rev-vdW-DF2//r2SCAN+rVV10 run on initially bare α-quartz SiO2(0001), closed by siloxane bridges, after replacing 4.9 O per nm² by 2 Cl each, removal of one surface atom as SiCl4(g), 1.44 nm² cell (remark: not checked against measurements; a rebuilt layer, which a real surface needn't reach; an upper bound) finished: ΔE_removal at the most favorable site found, with any ligands drawn from the surface = 1.23 eV
RPBE//r2SCAN+rVV10 run on Si(111), with one H on each top Si atom, etch step (*Si)GeHCl2 + H(g) → *Si• + GeH2Cl2(g) (H• breaking the last Ge-Si back bond, from the Ge side), 1.15 nm² cell (remark: not checked against measurements) finished: energy change on adsorption of the intact reactant (negative if bound) = 0.05 eV, E_rxn (non-interacting products minus non-interacting reactants) = -1.25 eV
PBEsol ΔSCF on r2SCAN+rVV10 geometries run on uncovered (0001) face of cobalt, surface Co atom (bonded to 9 Co, and to Cl of the adsorbate; 0.2 Å above the adsorbate-free surface's top heavy atom; one of 3 alike) beside intact adsorbed AlCl3, surface concentration Γ = 1.19 nm⁻² (remark: its lab check passed, but had no case like this; at best metastable, as a reacted form is lower; about the mean of a spin-split line) finished: ΔEB(Co 2p3/2) relative to the substrate line = -0.21 eV
RPBE//rev-vdW-DF2 run on reaction IrCp(CO)2* → IrCp(CO)* + CO* on Ir(111) precovered with 5.6 NH per nm², in-plane cell area 1.61 nm² (remark: the layer has a lower arrangement that the search missed; counts from the reactant's rearranged layer; the top may be too high, as its layer is in a higher form than the reactant's; the search may have missed a lower arrangement of the layer; it binds differently on the clean surface) finished: TS energy shift, covered minus clean surface, gas-referenced = 1.67 eV
optB88-vdW//rev-vdW-DF2 run on EtCp-covered Mo(110) surface (2.3 ligands/nm²) with one N adatom added, in-plane cell area 1.75 nm² (remark: the same calculation in rev-vdW-DF2 missed its lab check on clean surfaces; the clean surface's cell may differ in width) finished: change in adsorption energy relative to the clean surface (positive = weaker binding) = 0.02 eV
hybrid DFT (HSE06) run on β-gallium oxide in C2/m, sulfur incorporated on the oxygen sublattice, charge +1, spin 1/2, on the O site with 3 Ga at a mean 1.91 Å, about C1 symmetry, nucleus: Ga with 6 O at 1.92 to 2.06 Å, 3.25 Å from the atom with the most spin (remark: this charge is never the stable one) finished: ⁶⁹Ga quadrupole coupling constant = 8.48 MHz, ηQ = 0.34, Voronoi spin population of the atom = -0.003 electrons, Ns↑ − Ns↓ in the atom's PAW sphere = -0.001 electrons, spin-up minus spin-down p occupation in the atom's PAW sphere = -0.002 electrons
PBE0-D3(BJ)//ωB97X-D3(BJ) run on reactant complex of the gas-phase protolysis Cu(iPr-amd) + HN(CH3)2 → Cu(N(CH3)2) + HiPr-amd, singlet; HiPr-amd: N,N'-diisopropylacetamidine, iPr-amd: N,N'-diisopropylacetamidinate (remark: not checked against measurements) finished: H(298 K) − ΣH(free reactants, 298 K) = -130.1 kJ mol⁻¹
HISS run on ordered Hf0.5Zr0.5O2 in Pc, sulfur incorporated on the oxygen sublattice, O position, neighbour shell 2 Hf + 2 Zr averaging 2.19 Å, spin moment 1 μB at q = +5, 0 μB at q = +4, metastable at q = +5 (remark: it has rearranged away from the named sites; one charge is never the lowest (negative U); an unsure charge correction; a lower structure may be missing; such values missed their lab check) finished: PL band width W(0 K) for electron capture by the +5 state = 0.58 eV